Simulation summary

r2SCAN run on amorphous Co81Hf10Ta9 (remark: a learned potential made the glass; some cells are partly ordered) finished: harmonic heat capacity (500 K) = 0.297 J/(g K), harmonic heat capacity (600 K) = 0.299 J/(g K)
r2SCAN+rVV10 run on amorphous (ZrO2)0.61(SiO2)0.39 (remark: a learned potential made the glass) finished: harmonic heat capacity (500 K) = 0.645 J/(g K), harmonic heat capacity (600 K) = 0.675 J/(g K)
r2SCAN+rVV10 run on amorphous Ga13Ge23Sb23Se41 (remark: a learned potential made the glass) finished: harmonic heat capacity (100 K) = 0.206 J/(g K), harmonic heat capacity (150 K) = 0.244 J/(g K), harmonic heat capacity (200 K) = 0.262 J/(g K), harmonic heat capacity (250 K) = 0.271 J/(g K), harmonic heat capacity (300 K) = 0.276 J/(g K), harmonic heat capacity (400 K) = 0.282 J/(g K)
r2SCAN+rVV10 run on amorphous 55.9HfO2·32.4SiO2·11.7La2O3 (remark: a learned potential made the glass) finished: harmonic heat capacity (500 K) = 0.400 J/(g K), harmonic heat capacity (600 K) = 0.416 J/(g K)
r2SCAN run on amorphous Fe73Ni9B18 (remark: a learned potential made the glass) finished: harmonic heat capacity (100 K) = 0.231 J/(g K), harmonic heat capacity (150 K) = 0.330 J/(g K), harmonic heat capacity (200 K) = 0.390 J/(g K), harmonic heat capacity (250 K) = 0.426 J/(g K), harmonic heat capacity (300 K) = 0.450 J/(g K), harmonic heat capacity (400 K) = 0.477 J/(g K)
r2SCAN+rVV10 run on amorphous (La2O3)0.6(Ga2O3)0.4 (remark: a learned potential made the glass) finished: harmonic heat capacity (500 K) = 0.424 J/(g K), harmonic heat capacity (600 K) = 0.434 J/(g K)
r2SCAN+rVV10 run on amorphous 67HfO2·33SrO (remark: a learned potential made the glass) finished: harmonic heat capacity (500 K) = 0.345 J/(g K), harmonic heat capacity (600 K) = 0.355 J/(g K)
r2SCAN+rVV10 run on amorphous Ge5Sb13Te76S6 (remark: a learned potential made the glass) finished: harmonic heat capacity (100 K) = 0.174 J/(g K), harmonic heat capacity (150 K) = 0.191 J/(g K), harmonic heat capacity (200 K) = 0.199 J/(g K), harmonic heat capacity (250 K) = 0.203 J/(g K), harmonic heat capacity (300 K) = 0.205 J/(g K), harmonic heat capacity (400 K) = 0.207 J/(g K)